Computed values

* ZrB₂ (zirconium boride) (P6/mmm, no. 191), vacancy-mediated Ir diffusion, substituting for Zr, as a complex with a vacant Zr site: DFT (r2SCAN) Bader charge of Ir in the lowest-energy configuration -0.13 e, magnetic moment of the iridium atom in the minimum-energy configuration 0 μ_B, ground-state relaxation volume -8.3 Å3, shortest Ir-B distance in the lowest-energy state 2.35 Å, shortest Ir-Zr distance in the lowest-energy state 2.99 Å
* MoC (P-6m2), Ir migration by the interstitial mechanism: DFT (r2SCAN) Bader charge of Ir in the lowest-energy configuration -0.51 e, magnetic moment of the iridium atom in the minimum-energy configuration 0 μ_B, ground-state relaxation volume 20.2 Å3, shortest Ir-C distance in the lowest-energy state 2.07 Å, shortest Ir-Mo distance in the lowest-energy state 2.29 Å
* RuSi (ruthenium monosilicide) (Pm3̄m, no. 221), vacancy-mediated Ir diffusion, substituting for Si, as a complex with a vacant Si site: DFT (r2SCAN) Bader charge on Ir at the saddle point -0.65 e, local magnetic moment on Ir in the transition state 0 μ_B, defect relaxation volume in the saddle-point configuration 0.5 Å3, nearest iridium-silicon distance at the transition state 2.48 Å, nearest iridium-ruthenium distance at the transition state 2.57 Å
* uncovered (111) face of iridium, surface Ir atom (bonded to 9 Ir, and to C and Ru of the adsorbate; 0.2 Å above the adsorbate-free surface's top heavy atom) beside intact adsorbed RuCp2, at a coverage of 0.98/nm²: r2SCAN on r2SCAN+rVV10 geometries (remark: partly dissociated, with a bond stretched by over 18%; at best metastable, as a reacted form is lower) Q_Bader of Ir (ground state) 0.01 e, net Bader charge of the core-ionized iridium atom, core-hole charge included -0.14 e
* Nb₂N (niobium subnitride) (P3̄1m, no. 162), vacancy-mediated Ir diffusion, substituting for Nb, as a complex with a vacant Nb site: DFT (r2SCAN) Bader charge on Ir at the saddle point -0.55 e, local magnetic moment on Ir in the transition state 0 μ_B, defect relaxation volume in the saddle-point configuration -4.8 Å3, nearest iridium-nitrogen distance at the transition state 2.07 Å
* TiN (titanium(III) nitride) (Fm3̄m, no. 225), vacancy-mediated Ir diffusion, substituting for Ti, as a complex with a vacant Ti site: DFT (r2SCAN) Bader charge on Ir at the saddle point 0.92 e, local magnetic moment on Ir in the transition state 0 μ_B, defect relaxation volume in the saddle-point configuration 5.1 Å3, nearest iridium-nitrogen distance at the transition state 2.08 Å, nearest iridium-titanium distance at the transition state 2.44 Å